{"formula": "bare GaAs(110) surface", "case": "reaction Al(CH3)3(g) → Al(CH3)2* + CH3* (dissociative adsorption; Al(CH3)2 goes to the Ga atom and CH3 to the As atom) at two top atoms that surface each other across a trough (bare Ga and bare As), 1.35 nm² cell", "xc": "r2SCAN+rVV10", "transition-state interatomic distance of the Al–Ga bond made in the reaction [angstrom]": 2.52, "transition-state interatomic distance of the C–As bond made in the reaction [angstrom]": 2.40, "d(Al–C) at the TS (bond cleaved) [angstrom]": 3.19, "lower bound on the magnitude of the imaginary frequency at the transition state [1/cm]": 395}